Simulation summary

DFT-r2SCAN predicts that BiVF$_{6}$ (space group R$\bar{3}$, rhombohedral) (in the unit cell of BiCrF$_{6}$) (remark: doubtful: it relaxed to a cell whose proportions differ from the given one's by over 8%) has a magnetic moment of 0.2 μB/atom.

DFT (LDA) predicts that Mn$_{3}$CoSn$_{4}$ (space group P4/mmm, tetragonal) has a magnetic moment of 1.3 μB/atom.

vdW-DF-C09 predicts that VAu$_{3}$ (space group Pm$\bar{3}$m, cubic) (in the unit cell of VRh$_{3}$) has a magnetic moment of 0.9 μB/atom.

ωB97X predicts that Ni$_{2}$VPO$_{7}$ (space group Cm, monoclinic) (FM configuration) has a magnetic moment of 0.4 μB/atom.